Formula & Symmetry & Theory & Result \\
\hline
MgSnVCl6 & P-31c & r²SCAN+U & field gradient Vzz (V) 0.085 ×10²¹ V/m²; field gradient's asymmetry (V) 0.00; quadrupole coupling size (V) 0.107 MHz; highest NQR line (V) 0.023 MHz; field gradient Vzz (Cl) -8.42 ×10²¹ V/m²; field gradient's asymmetry (Cl) 0.61 \\
C8H5Br2NO4 & P21/c & r²SCAN+rVV10 & field gradient Vzz (N) -2.20 ×10²¹ V/m²; field gradient's asymmetry (N) 0.21; quadrupole coupling size (N) 1.09 MHz; highest NQR line (N) 0.872 MHz \\
Ca2CoRh2 & Immm & r2SCAN & field gradient Vzz (Ca) -3.22 ×10²¹ V/m²; field gradient's asymmetry (Ca) 0.48; quadrupole coupling size (Ca) 3.18 MHz; highest NQR line (Ca) 0.665 MHz; field gradient Vzz (Co) 4.99 ×10²¹ V/m²; field gradient's asymmetry (Co) 0.53 \\
Ca4AuInN2 & Amm2 & r2SCAN & field gradient Vzz (In) 11.2 ×10²¹ V/m²; field gradient's asymmetry (In) 0.12; quadrupole coupling size (In) 208 MHz; highest NQR line (In) 34.7 MHz \\
Sc3Mg3PdGe2 & P-62m & r2SCAN & field gradient Vzz (Sc) -0.75 ×10²¹ V/m²; field gradient's asymmetry (Sc) 0.69; quadrupole coupling size (Sc) 3.99 MHz; highest NQR line (Sc) 0.812 MHz; field gradient Vzz (Mg) 0.95 ×10²¹ V/m²; field gradient's asymmetry (Mg) 0.56 \\
MgPd4Ag3 & I4/mmm & r2SCAN & field gradient Vzz (Mg) -0.31 ×10²¹ V/m²; field gradient's asymmetry (Mg) 0.00; quadrupole coupling size (Mg) 1.49 MHz; highest NQR line (Mg) 0.447 MHz; field gradient Vzz (Pd) -3.23 ×10²¹ V/m²; field gradient's asymmetry (Pd) 0.59 \\
Rb2Al2Si3S10 & Fdd2 & r²SCAN+rVV10 & field gradient Vzz (Rb) 1.64 ×10²¹ V/m²; field gradient's asymmetry (Rb) 0.19; quadrupole coupling size (Rb) 5.31 MHz; highest NQR line (Rb) 2.67 MHz; field gradient Vzz (Al) 1.08 ×10²¹ V/m²; field gradient's asymmetry (Al) 0.36 \\
Cu2HgSnTe2S2 & C2 & r²SCAN+rVV10 & field gradient Vzz (Te) 37.3 ×10²¹ V/m²; field gradient's asymmetry (Te) 0.69; field gradient Vzz (S) 8.64 ×10²¹ V/m²; field gradient's asymmetry (S) 0.66; quadrupole coupling size (S) 14.5 MHz; highest NQR line (S) 7.76 MHz \\
BaTb2S4 & Pnma & r²SCAN+rVV10 & field gradient Vzz (Ba) 3.31 ×10²¹ V/m²; field gradient's asymmetry (Ba) 0.86; quadrupole coupling size (Ba) 18.9 MHz; highest NQR line (Ba) 10.5 MHz \\
CaYAgTe3 & P2_1/m & r²SCAN+rVV10 & field gradient Vzz (Y) 1.47 ×10²¹ V/m²; field gradient's asymmetry (Y) 0.82 \\
ZrPd9Au2 & P4/mmm & r2SCAN & field gradient Vzz (Zr) -0.83 ×10²¹ V/m²; field gradient's asymmetry (Zr) 0.00; quadrupole coupling size (Zr) 3.51 MHz; highest NQR line (Zr) 1.05 MHz \\
BaTlBi & P3m1 & r²SCAN+rVV10 & field gradient Vzz (Bi) -12.7 ×10²¹ V/m²; field gradient's asymmetry (Bi) 0.00; quadrupole coupling size (Bi) 129 MHz; highest NQR line (Bi) 21.6 MHz \\